Computed values

* Ba2InO3Cl (space group P4/nmm), (100) surface, 6.3 Å film: r2SCAN meta-GGA electron affinity 2.62 eV
* trigonal Y$_2$CN$_2$O$_2$ (space group P$\bar{3}$m1, trigonal), (11$\bar{2}$0) surface, 5.5 Å slab: r²SCAN+rVV10 electron affinity 1.42 eV
* monoclinic KNO$_2$ (potassium nitrite) (space group P2$_1$/c, monoclinic), (010) surface, 9.5 Å slab: DFT-LDA electron affinity 3.03 eV
* orthorhombic Rb$_2$RhCo$_2$S$_4$ (space group Fmmm, orthorhombic), (110) surface, 7.4 Å slab: HISS electron affinity 3.60 eV
* trigonal Sc$_2$Se$_3$ (scandium sesquiselenide) (space group P$\bar{3}$m1, trigonal), two-dimensional crystal, thickness of 2 layers: rev-vdW-DF2 electron affinity 5.16 eV
* orthorhombic In$_4$GaN$_5$ (space group Imm2, orthorhombic), (100) surface, 3.4 Å slab: HSEsol electron affinity 3.80 eV
* monoclinic HfPt$_4$S$_4$Se$_6$ (space group C2/m, monoclinic), two-dimensional crystal, thickness of 2 layers: N12 electron affinity 4.52 eV
* tetragonal GaTaO$_4$ (gallium orthotantalate) (space group I4$_1$md, tetragonal), (110) surface, 11.6 Å slab: HLE16 electron affinity 6.81 eV
* monoclinic Ag$_2$HgSiSe$_3$Te (space group Cm, monoclinic), (010) surface, 16.7 Å slab: r²SCAN+SOC electron affinity 4.77 eV
* VCoAs, (110) surface slab, about 8 Å thick, orientation given in the ordered crystal's axes, with iridium in place of the outermost cobalt: DFT (PBEsol) electron affinity 4.83 eV
* SrTiNiAs2 (space group I-4m2), (100) surface, 3.9 Å film: r2SCAN meta-GGA electron affinity 3.27 eV
* tetragonal CsPb$_2$F$_5$ (space group I4/mmm, tetragonal), (100) surface, 9.4 Å slab: HSE06 hybrid DFT (remark: doubtful: the cells may differ in a second way, such as a distortion that only some of them made, so their differences needn't come from the stated change) electron affinity 0.88 eV
* tetragonal Cd$_2$SSe (space group I$\bar{4}$2d, tetragonal), (110) surface, 4.2 Å slab: DFT (PBEsol) electron affinity 3.85 eV
* InVO$_4$ (indium orthovanadate), (001) surface slab, around 7 Å in thickness: HSE06 hybrid DFT electron affinity 4.43 eV
* In4GaAs4Sb (space group Cm), (010) surface, 4.3 Å film: r²SCAN+D3(BJ)-ATM electron affinity 3.51 eV
* trigonal MgCd$_2$ZnSe$_4$ (space group P3m1, trigonal), (11$\bar{2}$0) surface, 6.3 Å slab: HSE06 hybrid DFT electron affinity 3.53 eV